Calculated properties

DFT-PBEsol predicts that NiCu2Al (R3m) has a second-order elastic constant C13 of 99.61 GPa, a second-order elastic constant C33 of 304.1 GPa, a second-order elastic constant C44 of 58.54 GPa, a Hill-averaged Poisson ratio of 0.332, a longitudinal wave speed cL in a polycrystal of 5.603 km s⁻¹ and a polycrystalline transverse sound velocity of 2.808 km s⁻¹.